DFT results

- MgZnO2 (Pmc21) with Cl on 6.25% of the O sites (2.6×10²¹ cm⁻³), ordered alloy, periodic array of neutral dopants, site beside 2 Mg and 2 Zn, at the undoped r2SCAN lattice, site symmetry m, no spin-orbit coupling: r2SCAN (remark: not checked against measurements; another form is close in energy, and other methods may prefer it) E<sub>F</sub> − E<sub>C</sub> 1.536 eV
- hydroxylated monoclinic HfO2(-111), with 2.3 terminal OH, 2.3 bridging OH and 2.3 H2O per nm², surface O atom (bonded to H and Hf, and to Ga of the adsorbate; accepting an H bond from O; 0.3 Å below the adsorbate-free surface's top heavy atom) beside the adsorbed product of the step O-H* + GaMe3 → O-GaMe2* + CH4, coverage 0.76 per nm²: HSE06 ΔSCF on r2SCAN+rVV10 geometries (remark: its lab check passed, but had no case like this; the product may have lower forms) E<sub>B</sub>(O 1s) (adsorbate-free surface E<sub>vac</sub> = 0, calibrated to one experimental line) 536.61 eV, E<sub>B</sub>(O 1s) − E<sub>B</sub>(substrate O 1s) 1.89 eV
- m-ZrO<sub>2</sub>, (Ga<sub>Zr</sub> + Va<sub>O</sub>) complex, charge -2, spin 1/2, on the O site with 3 Zr at a mean 2.09 Å, about C1 symmetry, nucleus: Zr with 7 O at 2.04 to 2.27 Å, 3.46 Å from the atom with the most spin: r2SCAN on HSE06 geometries spin density integrated over the atom's Voronoi cell 0.015 electrons
- reaction Ti(CH3)2Cp2* → Ti(cyclo[CCHCHCHCH])(CH3)2(Cp)* + H* on Si-terminated C54-TiSi2(111) precovered with 8.8 Si per nm², 1.82 nm² surface supercell: harmonic transition-state theory on r2SCAN+rVV10//rev-vdW-DF2 (remark: the same calculation in rev-vdW-DF2 missed its lab check on clean surfaces' barriers; the search may have missed a lower arrangement of the layer; may be too fast, as any rise to the separated fragments isn't counted) log10 of the reactive sticking probability at 300 °C -6.0
- clean (111) surface of copper, O atom (in C11H10Co2O5; bonded to C; O-C 1.14 Å) of the adsorbed product of the step CCTBA → CO* + C11H10Co2O5* (CCTBA dissociates at its Co-C bond), coverage 1.14 × 10¹⁴ cm⁻²: r2SCAN on r2SCAN+rVV10 geometries (remark: the product may have lower forms; a charge-transfer final state, so the main line may lie higher) Bader charge on core-ionised O, counting the hole's positive charge -0.71 e, adsorbate Bader electron gain in the core-hole state (overstates charge transfer) 0.91
- OH-terminated α-cristobalite SiO<sub>2</sub>(101) with 4.9 OH nm⁻² as single silanols, reaction Si-O-H* + SiMe3(NMe2) → Si-O-SiMe3* + HNMe2 (next cycle's ligand exchange; following O-H* + SiCl4 → O-SiCl3* + HCl and then O-SiCl3* + H2O → O-SiCl2(OH)* + HCl and then O-SiCl2(OH)* + H2O → O-SiCl(OH)2* + HCl and then O-SiCl(OH)2* + H2O → O-Si(OH)3* + HCl; the grafted Si is bonded to one O of the surface), 1.63 nm² surface cell: rev-vdW-DF2//r2SCAN+rVV10 (remark: r2SCAN+rVV10 missed its lab check on barriers; a barrierless path may exist) reaction barrier with respect to the adsorbed initial state 0.70 eV, energy of the transition state with respect to the infinitely separated reactants -0.24 eV, reverse energy barrier from the product state before desorption 0.98 eV
- amorphous InGaZnO4 with 6.9 OH per nm², band of the bend of OH bonded to two Zn (mixed with the bend of OH bonded to Ga and In; the lower in wavenumber of 2 such; one mode per cell) at the reacting site before the step O-H* + O-AlMe2* → (O)2AlMe* + CH4 (earlier: AlMe3 monomer binds at O-H and loses Me as CH4), 1.2 nm² cell: PBEsol (remark: not checked against measurements; one small patch, and a learned potential made the glass; rough, from few k-points) sum of the two in-plane components of the infrared intensity per cell 80 km/mol
- amorphous In-Ga-O with In:Ga = 1:5, Ga atom (bonded to 4 O at 1.79 to 1.91 Å) (the lower in coupling of 2 such), pristine, quenched model 3: HSE06 on r2SCAN geometries (remark: such values missed their lab check; a learned potential made the glass) ⁷¹Ga NMR quadrupolar coupling parameter C_Q -14.9 MHz
- Ru in P6<sub>3</sub>/mmc, Ir<sub>Ru</sub> defect: r2SCAN (remark: not checked against measurements) E<sub>sol</sub>(Ir) vs. bulk Ir -0.26 eV
- adsorbed Al(C<sub>2</sub>H<sub>5</sub>)<sub>3</sub> splitting into adsorbed Al(C<sub>2</sub>H<sub>5</sub>)<sub>2</sub> and adsorbed C<sub>2</sub>H<sub>5</sub> on the Al-terminated (110) facet of Al<sub>3</sub>Ti, precovered with 2.9 N(CH<sub>3</sub>)<sub>2</sub> nm⁻², 1.4 nm² surface supercell: rev-vdW-DF2 Al-C bond length in the transition state (breaking bond) 2.22 Å, magnitude of the TS imaginary frequency with the slab atoms held fixed 52 cm^-1, net Bader charge of the adsorbate at the transition state -0.62 e, ΔE<sub>ZPE</sub>‡ for the forward reaction 0.01 eV
- beta-Ga<sub>2</sub>O<sub>3</sub>, (Al<sub>Ga</sub> + Zn<sub>Ga</sub>) complex, charge +1, spin 1, on the Ga site with 4 O at a mean 1.84 Å and the Ga site with 6 O at a mean 2.00 Å, about C1 symmetry, nucleus: Ga with 4 O at 1.81 to 1.91 Å, 4.82 Å from the atom with the most spin: HSE06 nuclear quadrupole coupling constant (NQCC) of gallium-69 30.6 MHz, quadrupole asymmetry parameter 0.70, spin density integrated over the atom's Voronoi cell -0.006 electrons, N<sub>s</sub>↑ − N<sub>s</sub>↓ in the atom's PAW sphere -0.004 electrons, N<sub>p</sub>↑ − N<sub>p</sub>↓ in the atom's PAW sphere -0.008 electrons, d-projected spin magnetization within the atom's PAW sphere 0.003 electrons
- (OH + H)/Si(100)-(2×1) (one pair per dimer, all OH on one side of the row), Hf atom (in C16H41HfN4; bonded to 4 N, and to O of the surface) of reacted Hf(NEt2)4 (turned into C16H41HfN4 (with H from the slab, on O)), coverage 0.42 × 10¹⁴ cm⁻²: HSE06 ΔSCF on r2SCAN+rVV10 geometries (remark: not checked against measurements; the surface is metastable, as it has a lower form; other products may be lower; less sure for a transition metal in a compound) core-level Hf 4f7/2 binding-energy shift (relative to Hf bonded to 4 N in gaseous Hf(NEt2)4) 0.13 eV
- bixbyite In<sub>2</sub>O<sub>3</sub> in Ia-3, (Hf<sub>In</sub> + N<sub>O</sub>) complex, ground-state configuration in each charge state: HSE06 (remark: the pair may not be bound; not checked against measurements) charge-state +2 relaxation volume, Fermi level pinned to the valence band edge 3.8 Å³, relaxation volume in charge state +2 with the Fermi level at the conduction band minimum 15.7 Å³, min. slope of formation energy vs. (001) biaxial tensile strain across orientational variants of the defect, q = +2, E<sub>F</sub> = VBM -101 meV/%, largest (most positive) strain derivative of the formation energy among defect orientations, (001) biaxial tension, charge state +2, Fermi level at the valence band maximum 39 meV/%, strain sensitivity of the defect formation energy under [110] uniaxial tensile stress, signed minimum over orientations (q = +2, Fermi level at VBM) -46 meV/%, upper limit over orientations of the formation energy vs. tensile strain slope, uniaxial stress along [110], charge +2, Fermi energy at the valence band edge 39 meV/%
- HfSiO<sub>4</sub> in I4<sub>1</sub>/amd, (B<sub>Si</sub> + P<sub>Si</sub>) complex, charge +1, spin 1/2, about Cs symmetry, nucleus: O with 1 B at 1.46 Å and 2 Hf at 2.15 to 2.20 Å, 2.5 Å from the atom with the most spin, mean of 2 alike: HSE06 ¹⁷O A-tensor eigenvalue of smallest magnitude 3.42 MHz, ¹⁷O principal hyperfine coupling constant (middle by magnitude) 3.65 MHz, principal component of A(¹⁷O) with the largest absolute value -19.5 MHz, core-polarization contribution to the ¹⁷O isotropic hyperfine coupling constant 6.21 MHz
- excess Rh atom in non-crystalline Ge<sub>2</sub>As<sub>3</sub>Se<sub>5</sub>, charge state q = -1, electron chemical potential at midgap, average over the cells' most stable sites: r2SCAN+rVV10 on r2SCAN geometries (remark: not checked against measurements; a learned potential made the glass; the guest binds to a flaw of the glass in some cells; the glass settled further in some cells) E<sub>sol</sub> vs. bulk Rh -0.21 eV, solution energy with a gas-phase Rh atom as reference -6.00 eV
- Hf(N(CH<sub>3</sub>)<sub>2</sub>)4(NH<sub>3</sub>) adsorbed at the Hf/N termination of HfN(100): rev-vdW-DF2 (remark: this method missed its lab check) ΔE<sub>form</sub> (ref. Hf(s), CH<sub>4</sub>(g), NH<sub>3</sub>(g), H<sub>2</sub>(g)) 2.27 eV
- bilayer of GaSe-type Ga2SSe (Se-Ga-Ga-S from the bottom) on GaSe-type Ga2SSe (S-Ga-Ga-Se from the bottom) in AbbA AccA stacking, stacking written from the bottom layer up, anion sites capitalized: r2SCAN+rVV10 (remark: not checked against measurements) energy referenced to the AbbA BaaB stacking configuration 62.01 meV per unit cell, interlayer separation measured between the facing planes of atoms 3.941 Å
- Al3V in I4/mmm, interstitial N next to a vacancy of Al, vacancy on the 4d Al site, D022 structure: LAK + defect scattering theory (remark: not checked against measurements; only the initial slope, as a whole at.% may add far less) Δρ<sub>0</sub>,avg/c in the dilute limit 147 μΩ cm per at.%
- 4H-SiC, (Mg<sub>Si</sub> + C<sub>i</sub>) complex, 4H polytype, charge +1, spin 1/2, on the quasi-cubic site of Si, about Cs symmetry, nucleus: C with 3 C at 1.52 to 1.66 Å and 1 Mg at 1.91 Å, part of the defect and with the most spin: HSE06 A<sub>iso</sub>(¹³C) 187 MHz, b(¹³C) (where A∥ = a + 2b) 56.2 MHz, spin density integrated over the atom's Voronoi cell 0.529 electrons, N<sub>s</sub>↑ − N<sub>s</sub>↓ in the atom's PAW sphere 0.036 electrons, N<sub>p</sub>↑ − N<sub>p</sub>↓ in the atom's PAW sphere 0.308 electrons
- ZrO<sub>2</sub> in the tetragonal P42/nmc phase with 6.25% zinc and 6.25% tungsten substitution on the cation sublattice, cell and ions relaxed to zero stress, single Zr<sub>28</sub>Zn<sub>2</sub>W<sub>2</sub>O<sub>64</sub> SQS cell: r2SCAN+rVV10 (remark: not checked against measurements; the tetragonal cell is distorted, and is tetragonal only on average) polycrystalline bulk modulus in the Hill approximation 175 GPa, VRH shear modulus 54 GPa
- the aqueous conversion of [Ce(NO3)(H2O)7]²⁺ (capped square antiprismatic, doublet, ligand bound by 2 O) to [Ce(NO3)(H2O)8]²⁺ (capped square antiprismatic, doublet, ligand bound by 1 O), balanced by liquid water; ligand, in any protonation state: nitrate: r2SCAN-D4/SMD//B3LYP-D4 with no outer waters (remark: not checked against measurements; Ce's f orbital was held fixed, which can move it by several kJ/mol) standard Gibbs energy difference (products − reactants) at 25 °C 13.3 kJ/mol
- Cu substituted on the Sc site at the Al<sub>3</sub>Sc (L1₂) Σ3 (112)[1-10] symmetric tilt boundary, GB solute coverage = 0.61 atoms nm⁻²: r2SCAN + Landauer transport (remark: this method missed its lab check on pure metals' clean boundaries; may not be converged) excess specific resistance relative to the clean boundary 0.030 fΩ m², areal resistance 1.81 fΩ m², electron reflection coefficient R (mean) 50.4 %, Landauer G/A 0.2788 ×10¹⁵ S/m²
- amorphous In-Ga-O with In:Ga = 1:2, O atom (neighbours Ga at 1.98 Å (which has 5 O), In at 2.13 Å (5 O), Ga at 2.14 Å (6 O), In at 2.22 Å (6 O)), defect-free, melt-quenched sample 2, broadened by 1 eV, energy scale aligned to the experimental peak of ZnO: LAK with a full core hole on r2SCAN geometries (remark: not checked against measurements; a learned potential made the glass) O K-edge absorption cross section at the 1st of 3 peaks 0.89 Mb, cross section at the 2nd of 3 maxima in the O K-edge NEXAFS 0.90 Mb, peak absorption cross section σ<sub>peak</sub> at the oxygen K edge (3rd peak out of 3) 0.94 Mb
- Al(N(CH3)2)3 adsorbed on Al-terminated RuAl(100) precovered with 1.9 (EtCp) per nm², 1.61 nm² surface supercell: optB88-vdW//rev-vdW-DF2 (remark: the same calculation in rev-vdW-DF2 missed its lab check on clean surfaces; the layer rearranges into a higher form than its reference, and a lower one may exist; the layer has a lower arrangement that the search missed; the search may have missed a lower arrangement of the layer) ΔE<sub>ads</sub> (negative for stable adsorption) -2.45 eV, change in E<sub>ads</sub> with respect to the pristine surface (positive = less strongly bound) 0.60 eV